GaAl$_{2}$As$_{3}$ (gallium aluminum arsenide), (010)-oriented slab, ~12 Å thick ({110} of the parent cubic lattice), outermost As replaced by P by revPBE → VBM depth below vacuum 5.22 eV
ordered Sc$_{0.5}$In$_{0.5}$N(110) surface (P4/mmm), film thickness 9.1 Å by PET-OMAD-S+D3(BJ) (machine-learned potential) → specific surface energy 1.60 J m-2
rosiaite (PbSb$_{2}$O$_{6}$) by GGA-PBEsol (remark: doubtful: it includes the strain energy of another functional's geometry) → heat of formation -1.41 eV per atom
ordered GaP$_{0.5}$As$_{0.5}$(001) surface (C2/m), film thickness 6.7 Å by GGA-PBEsol → VBM depth below vacuum 5.01 eV
nisbite (NiSb$_{2}$) by GGA-PBEsol → heat of formation -0.24 eV per atom; vs lab value: formation enthalpy = -74.1 kJ/mol (ε)
NbVN$_{2}$ (niobium vanadium nitride) (Pmma), neutral nitrogen vacancy defect (next to 2 Nb and 4 V), 32-atom host supercell, chemical potentials taken from the elemental phases by SevenNet-0 (machine-learned potential) → ΔE$_{f}$ 1.53 eV
W$_{2}$MoSi$_{6}$ (tungsten molybdenum silicide) (C222), neutral molybdenum on the tungsten site, supercell size: 36 atoms by GGA-PBE → average outward breathing displacement of the defect's nearest neighbours -0.004 Å, maximum displacement of a host atom from its unrelaxed position 0.008 Å
scheelite ZrGeO$_{4}$(001) surface, film thickness 10.5 Å by GGA-PBEsol → specific surface energy 1.09 J m-2
AlBAs$_{2}$(11$\bar{2}$0) surface (R3m), film thickness 9.3 Å by r2SCAN meta-GGA → VBM depth below vacuum 5.15 eV
PdNi$_{2}$ intermetallic (P$\bar{3}$m1), neutral palladium vacancy defect, supercell size: 27 atoms by GGA-PBE → D(E) averaged from about 0.4 eV below to about 0.4 eV above E$_{F}$ 1.529 states/eV per atom, electron spin polarization in an energy window around E$_{F}$ -65.72 %, net spin magnetisation per cell 15.4 μ_B, maximum site-projected spin moment 0.806 μ_B
CuInSe2 (P-4m2), neutral Cu interstitial, 32-atom cell by r2SCAN meta-GGA → maximum displacement of a host atom from its unrelaxed position 0.200 Å
BaSeS$_{3}$(001) surface (P2$_{1}$/m), film thickness 13.6 Å by r2SCAN+D3(BJ) → VBM depth below vacuum 5.13 eV
HfS3 (P21/m), sheet, 2 layers by r2SCAN+D3(BJ) → cleavage energy E$_{cl}$ 0.38 J m-2
thortveitite (Sc2Si2O7) (C2/m), (110) surface, 10.2 Å film by MACE-MPA-0+D3(BJ) (machine-learned potential) → specific surface energy 1.15 J m-2
ordered Ti$_{0.5}$Zr$_{0.5}$N (R$\bar{3}$m), neutral titanium vacancy defect, 28-atom host supercell, chemical potentials taken from the elemental phases by PW91 (remark: doubtful: it includes the strain energy of another functional's geometry) → ΔE$_{f}$ 3.11 eV
ordered Mg$_{0.25}$Zn$_{0.75}$F$_{2}$ (Immm) by PET-MAD-S 1.6+D3(BJ) (machine-learned potential) → Voigt–Reuss–Hill shear modulus 45.10 GPa, Young's modulus E in the Hill approximation 119.4 GPa, Γ-point frequency of the computational cell's topmost phonon branch 530.1 cm⁻¹, ZnF$_{2}$–MgF$_{2}$ mixing energy (P42/mnm endmembers as reference) 3.620 meV per atom